Within r²SCAN+rVV10, Y2RuO7 in P21 is found to have a formation enthalpy of -2.36 eV per atom.
MnFeHfN3 in Cmc21 was studied in DFT (r2SCAN), where its formation enthalpy equals -0.85 eV per atom.